rutile TiO2 with 1 Mg for Ti and 1 O vacancy in 8 formula units, lowest arrangement found, (001) film at +2% biaxial strain, space group P1, the ideal rutile cell's axes a ≤ b | DFT (PBEsol) (remark: not checked against measurements; functionals disagree on whether it's polar; undoped rutile TiO2 comes out much too soft; includes local shifts around the defects) | mean polar displacement of Ti along a: 0.014 Å | mean polar displacement of Ti along b: 0.006 Å | mean polar displacement of Ti along c: 0.086 Å
a-InGaZnO4 model prepared by cooling at 270 K/ps, Zn atom (bonded to 4 O at 1.89 to 2.22 Å), quenched sample no. 5, free of defects | HSE06 on r²SCAN geometries (remark: such values missed their lab check; a learned potential made the glass) | quadrupole coupling C_Q of ⁶⁷Zn: 42.9 MHz
Gd-doped monoclinic Hf0.5Zr0.5O2 (P21/c) with Gd on 12.5% of cation sites and charge-compensating vacancies on 3.12% of O sites, εxx = εyy = +2% referred to the polar phase's (001) plane, this phase's own lowest-energy orientation, one SQS realization, Hf14Zr14Gd4O62 | DFT (r2SCAN) (remark: not checked against measurements) | mean static permittivity (at fixed strain): 18.9 | static permittivity normal to the film (at fixed strain, with its long axis in the film's plane and its twofold axis in the film's plane): 21.1 | mean optical permittivity: 4.57 | lowest principal static permittivity (at fixed strain): 16.5 | middle principal static permittivity (at fixed strain): 19.2 | highest principal static permittivity (at fixed strain): 21.1
the aqueous equilibrium [Cr(H2O)6]³⁺ + C2O4²⁻ ⇌ [Cr(C2O4)(H2O)4]⁺ + 2 H2O, ligand, in any protonation state: oxalate | ωB97M-V/SMD//B3LYP-D4 with 12 explicit outer waters (remark: this method missed its lab check; the method's mean absolute error on like measurements is 1.8 log units) | log10 of the binding constant at 25 °C: 11.2 | standard Gibbs energy of reaction at 25 °C: -64.0 kJ/mol
aqueous equilibrium [TeO(OH)5]⁻ + C6H8O7 ⇌ [Te(C6H5O7)(OH)4]⁻ + 2 H2O, ligand, in any protonation state: citrate | LC-ωPBE-D3(BJ)/SMD//B3LYP-D4 with no outer waters (remark: not checked against measurements, and ωB97M-V/SMD's mean absolute error on binding constants is 8.1 log units) | log10 of the equilibrium constant at 25 °C: 7.8
the gas-phase dissociation TaEtCl3 → TaCl3 + C2H5 | r²SCAN-D4//ωB97X-D3(BJ) (remark: not checked against measurements; a ground state's spin is unsure) | bond dissociation energy at 0 K: 2.57 eV
α-GaN, Co substituting for Ga (CoGa), total magnetic moment 5 μB for q = +1 and 4 μB for q = 0 | DFT (r2SCAN) (remark: such values missed their lab check) | emission width at 0 K (electron capture at charge +1): 0.37 eV
orthorhombic MoN (Pnma, orthorhombic), migration of the Al interstitial, b < c < a | HSE06 on r²SCAN geometries (remark: not checked against measurements; the perfect host can distort, which makes this less sure; a hybrid on so coarse a k-mesh is unreliable in a metal) | migration barrier (along [010]): 2.60 eV
the gas-phase reaction Rh(Me-amd)3 + NH3 → Rh(NH2)(Me-amd)2 + HMe-amd, Me-amd: N,N'-dimethylacetamidinato | ωB97M(2)//PBE0-D3(BJ) (remark: not checked against measurements) | reaction enthalpy at 298 K: 125.8 kJ/mol
RuSi (Pm-3m), free-standing 0.42 nm thick (111) film, 5 atomic layers, both faces Si-terminated, 300 K, current along [1-21] | PBEsol on rescaled r²SCAN geometries (remark: not checked against measurements) | ballistic conductance per width (Fermi level shifted by -0.2 eV): 3.90 G₀/nm | ballistic conductance per width (Fermi level shifted by -0.1 eV): 4.21 G₀/nm | ballistic conductance per width (Fermi level shifted by +0.1 eV): 5.27 G₀/nm | ballistic conductance per width (Fermi level shifted by +0.2 eV): 4.15 G₀/nm
bare ruthenium(0001), reaction HfCp(NMe2)3 → Hf(C5H5)(NMe2)2* + NMe2* (HfCp(NMe2)3 = (cyclopentadienyl)tris(dimethylamido)hafnium) at a full inhibitor layer of thiophene (bound by thiophene → C4H4S*; 2.5 per nm²), less one molecule per cell,, 1.57 nm² surface unit cell | optB88-vdW//r²SCAN+rVV10 (remark: not checked against measurements) | reaction energy (from the separated reactants to the adsorbed products): -0.12 eV
monoclinic HfO2 (P21/c, monoclinic), interstitial C atom (C_i), lowest-energy configuration for each charge state | hybrid DFT (HSE06) (remark: not checked against measurements) | slope of the formation energy with tensile biaxial strain in the (001) plane (charge +4, Fermi level at the valence band top): -76 meV/% | slope of the formation energy with tensile strain under uniaxial stress along [100] (charge +4, Fermi level at the valence band top): 154 meV/%
B3 AlAs, Fe substituting for Al (FeAl), charge q = 0, 2S = 5 | HSE06 (partly with r²SCAN force constants) + T-matrix and Boltzmann transport (remark: the same calculation in r2SCAN missed its lab check; leaves out scattering by the defect's spin or reorientation) | threshold defect concentration (lowering the lattice thermal conductivity at 300 K by 10%): 8.1e+18 cm⁻³ | threshold defect concentration (lowering the lattice thermal conductivity at 300 K by 50%): 1.1e+20 cm⁻³
ZnO (P63mc) with Mo on 2.78% of the Zn sites (1.2×10²¹ cm⁻³), periodic array of neutral dopants, at the undoped r2SCAN lattice, site symmetry 3m, no spin-orbit coupling | DFT (r2SCAN) (remark: not checked against measurements) | magnetic moment per dopant: 2.05 μB | magnetic moment on Mo: 1.65 μB | magnetic moment on Mo's neighbors: 0.16 μB
amorphous In-Ga-Zn oxide (In:Ga:Zn = 4:2:3), nearest metal to an H on metal at interstitial H (charge -1) | r²SCAN ΔSCF (remark: not checked against measurements; a learned potential made the glass; without the cell's charged background, about 0.2 eV higher per unit of positive charge; some sites include a lasting rearrangement of the glass; most sites probably have a lower form) | core-level In 3d binding-energy shift (relative to its element's mean in the defect-free film, mean over 14 sites where that is In): -0.08 eV | core-level In 3d binding-energy shift (relative to its element's mean in the defect-free film, lowest of 14 sites where that is In): -0.42 eV | core-level In 3d binding-energy shift (relative to its element's mean in the defect-free film, highest of 14 sites where that is In): 0.23 eV | core-level In 3d binding-energy shift (relative to its element's mean in the defect-free film, mean over the 6 sites where it's bonded to 4 O and 1 H): -0.07 eV | core-level In 3d binding-energy shift (relative to its element's mean in the defect-free film, mean over the 8 sites where it's bonded to 5 O and 1 H): -0.08 eV | core-level Zn 2p binding-energy shift (relative to its element's mean in the defect-free film, mean over 7 sites where that is Zn): -0.03 eV
amorphous InGaZnO_x (In/Ga/Zn molar ratio 5/1/3), O atom (bonded to 3 In and 1 Zn; 2.56 Å from the defect) (the higher in coupling of 2 such) at interstitial H (charge -1; as H on metal; nearest metals In at 1.9 Å, In at 1.9 Å, In at 2.5 Å, In at 2.8 Å and Zn at 3.3 Å) | DFT (r2SCAN) (remark: such values missed their lab check; a learned potential made the glass; usually not the lowest form at this charge) | quadrupole coupling C_Q of ¹⁷O: 4.45 MHz | field-gradient asymmetry η: 0.55
amorphous In-Ga-Zn oxide (In:Ga:Zn = 1:1:4), O atom (bonded to 1 In and 3 Zn; 3.36 Å from the defect) at an O vacancy (charge 0; the missing O was bonded to 1 In and 3 Zn; nearest metals Zn at 1.5 Å, Zn at 1.7 Å, Zn at 1.8 Å, In at 2.3 Å and Zn at 3.3 Å) | LAK on r²SCAN geometries (remark: such values missed their lab check; a learned potential made the glass) | quadrupole coupling C_Q of ¹⁷O: 1.80 MHz
an antiparallel bilayer of Bi2Se3 on InSe with its upper layer shifted 1/6 of the cell's long diagonal from AbbA AcBaC stacking, sites lettered from the bottom, anions in capitals, strained to a common lattice, AbbA BaCbA is at 1/3 | r²SCAN+rVV10 (remark: not checked against measurements) | energy relative to AbbA BaCbA stacking: 56.48 meV per unit cell | interlayer spacing between the facing atomic planes: 3.464 Å | electrostatic potential step (vacuum above minus below): -18.4 mV
tetragonal Al3Nb (I4/mmm, tetragonal), migration of the H interstitial, H adjacent to 2 Al and 1 Nb at the highest saddle for diffusion parallel to the (001) plane | DFT (r2SCAN) | shortest H-Al distance: 1.74 Å | shortest H-Nb distance: 1.84 Å | distance of H from the nearest ideal Al site: 1.51 Å | length of H's hop: 1.32 Å
clean Si0.75Ge0.25(001)-2×1, band of the antisymmetric Si-Cl stretch of Cl bonded to Si (one mode per cell) at the reacting site after the step SiH2Cl2(g) → SiHCl2* + H* (at the two atoms of one dimer (bare Si and bare Si)), 2.4 nm² supercell | r²SCAN+rVV10 (remark: the product may have lower forms) | mean length of the stretching bonds: 2.053 Å | Cartesian force constant between the bond's two atoms (along the bond): 14.6 eV/Å²
gaseous Ir(C5Me5)(chd), chd: 1,3-cyclohexadiene | PBE0-D3(BJ) | shortest Ir-C distance (centre to ligand): 2.109 Å | longest Ir-C distance (centre to ligand): 2.244 Å | intrinsic atomic orbital charge on the central Ir: 0.76 e | Bader charge on the central Ir: 0.54 e
Sn substituting for Ru at the Σ3 (112)[1-10] symmetric tilt grain boundary in CsCl-type RuAl, 1.15 solute atoms per nm² | LAK + Landauer transport (remark: the same calculation in r2SCAN missed its lab check on pure metals' clean boundaries; may not be converged) | specific resistance added to the clean boundary's: 0.231 fΩ m² | specific resistance: 0.928 fΩ m² | mean electron reflection probability: 55.9 % | Landauer conductance per area: 0.6020 ×10¹⁵ S/m²
two-atom system of uncharged He and Ni in free space, lowest-energy state found, with respect to the isolated atoms | scalar-relativistic PBE0 (remark: not checked against measurements) | interaction energy (1.2 Å apart): 2.646 eV | interaction energy (1.3 Å apart): 1.667 eV | interaction energy (1.4 Å apart): 1.116 eV | interaction energy (1.5 Å apart): 0.809 eV | interaction energy (1.6 Å apart): 0.615 eV | interaction energy (1.8 Å apart): 0.365 eV
Ga DB (Sb_2O back-bonded) near Al2O3/GaSb(001) with Ga termination, 0.2 Å into the GaSb from interface 1, the upper cation-terminated (001) face of GaSb against Al2O3, total charge 0, reaction: Ga• + H2 → Ga-H + H | HISS + transition-state theory with a kT/h prefactor (remark: one path at one site in one model; the released atom ends up bonded, not free; the products have a lower arrangement; not checked against measurements) | log10 of the zero-point-corrected reverse rate per second (at 125 °C): -1.5 | log10 of the zero-point-corrected reverse rate per second (at 400 °C): 4.6
TiCl4 adsorbed on chlorinated rutile TiO2(110), with 2.6 terminal Cl and 2.6 bridging Cl per nm², coverage 0.87 per nm², intact | RPA@PBEsol//r²SCAN+rVV10 (remark: not checked against measurements; depends on the slab's thickness) | adsorption energy (negative if bound): -0.50 eV
gaseous Zn(NEt2), name: (diethylamido)zinc | binary-encounter-Bethe (BEB) theory on Hartree-Fock orbitals with an ωB97M-V threshold (remark: not checked against measurements) | total electron-impact ionization cross section at 50 eV: 15.0 Å² | total electron-impact ionization cross section at 70 eV: 16.0 Å² | total electron-impact ionization cross section at 100 eV: 15.6 Å² | total electron-impact ionization cross section at 200 eV: 12.7 Å² | total electron-impact ionization cross section at 500 eV: 7.73 Å² | total electron-impact ionization cross section at 1000 eV: 4.81 Å²
the reaction HBr* → Br* + H* on Si-terminated C49-TiSi2(021) (axes a < c < b) | optB88-vdW//rev-vdW-DF2 (remark: not checked against measurements) | reaction energy (each species adsorbed separately): -1.71 eV
amorphous In-Zn-O with In:Zn = 1:1, O atom (bonded to 4 In at 2.08 to 2.49 Å), quenched sample no. 1, free of defects | r²SCAN with semicore states (remark: such values missed their lab check; a learned potential made the glass) | quadrupole coupling C_Q of ¹⁷O: 2.66 MHz
amorphous InGaZnO_x (In/Ga/Zn molar ratio 1/1/2), O atom (bonded to 1 Ga and 3 Zn; 2.99 Å from the defect) at an O vacancy holding one H (charge +1; as H on metal; the missing O was bonded to 1 In, 1 Ga and 2 Zn; nearest metals Zn at 2.0 Å, Zn at 2.0 Å, In at 2.2 Å, Ga at 2.5 Å and Zn at 3.4 Å) | DFT (r2SCAN) (remark: not checked against measurements; a learned potential made the glass; without the cell's charged background, about 0.2 eV higher per unit of positive charge; with the core hole its sign may differ) | initial-state O 1s binding-energy shift (relative to its element's mean in the defect-free film): 0.58 eV | initial-state O 1s binding-energy shift (relative to the same atom without the defect): 0.18 eV
PH3/Si(100)-(2×1)-Cl (one Cl bonded to each dimer atom), 0.85 intact molecules per nm² | r²SCAN+rVV10 (remark: not checked against measurements) | adsorption energy (negative if bound): -0.15 eV
polar orthorhombic Pca2₁ HfO2 with a proton bound to O at the 180° domain wall on (100), same tetragonal distortion in both domains, no polar-layer offset, q = +1, defect at nonpolar parent coordinates (0.25, 0.75, 0.25), 3-coordinate O site, 51 Å² of DW per defect | LDA on r²SCAN+rVV10 geometries (remark: not checked against measurements; uncorrected for its images' field, which can attract the wall) | size of its energy difference between the two domains: 0.004 eV
orthorhombic TiSi (Pnma, orthorhombic), (101) slab, outer planes as cut: TiSi/Ti/Ti/TiSi at depths of 0.0/1.0/1.4/2.4 Å, axes: 6.5 × 3.6 × 5.0 Å | RPBE//rev-vdW-DF2 (remark: not checked against measurements) | work function: 4.05 eV